- Al-terminated θ-CuAl2(110) under a thin melt-quenched TaN layer, layer of 44 atoms per nm², mean of 2 samples, cut with its top layer 1.35 Å above the next (Al) layer, termination variant 1, 163 Å² surface cell: r²SCAN + Boltzmann transport (remark: this method missed its lab check on pure metals; a learned potential made the layer) drift-momentum loss fraction 1 − p on electron scattering (specular = 0) 0.825, resistivity increase due to surface scattering times film thickness, per surface, for thick films, averaged over the direction of current flow 10.80 μΩ cm nm, resistivity increase due to surface scattering times film thickness, per surface, for thick films carrying current along [001] 10.09 μΩ cm nm, resistivity increase due to surface scattering times film thickness, per surface, for thick films carrying current along [1-10] 11.52 μΩ cm nm
- Al-terminated θ-CuAl2(110) with a flat, clean surface, cut with its top layer 1.35 Å above the next (Al) layer, termination variant 1, 163 Å² surface cell: PBEsol + Boltzmann transport (remark: the same calculation in r2SCAN missed its lab check on pure metals) drift-momentum loss fraction 1 − p on electron scattering (specular = 0) 0.377, resistivity increase due to surface scattering times film thickness, per surface, for thick films, averaged over the direction of current flow 4.70 μΩ cm nm, resistivity increase due to surface scattering times film thickness, per surface, for thick films carrying current along [001] 3.85 μΩ cm nm, resistivity increase due to surface scattering times film thickness, per surface, for thick films carrying current along [1-10] 5.57 μΩ cm nm, pre-relaxation diffuseness 1 - p of electron scattering (0 if perfectly specular) 0.418, surface-scattering contribution to the resistivity–thickness product per surface, thick-film limit, for fully diffuse scattering (p = 0) 12.49 μΩ cm nm
- F/W(100) (bcc) with one F adatom per cell, 161 Å² surface cell: PBEsol + SOC + Boltzmann transport (remark: the same calculation in r2SCAN missed its lab check; the bare face reconstructs in this cell) drift-momentum loss fraction 1 − p on electron scattering (specular = 0) 0.538, thickness-normalized surface resistivity contribution, Δρ·t per surface, thick film 10.87 μΩ cm nm, cross section for diffuse scattering per defect 18.5 Å², increase in ρt over the clean surface, normalized to 1 defect per nm² 3.74 μΩ cm nm
- Cl-adsorbed fcc Ir(100), 1 Cl atom per simulation cell, 118 Å² surface cell: PBEsol + Boltzmann transport (remark: the same calculation in r2SCAN missed its lab check) drift-momentum loss fraction 1 − p on electron scattering (specular = 0) 0.413, thickness-normalized surface resistivity contribution, Δρ·t per surface, thick film 3.03 μΩ cm nm, cross section for diffuse scattering per defect 17.7 Å², increase in ρt over the clean surface, normalized to 1 defect per nm² 1.30 μΩ cm nm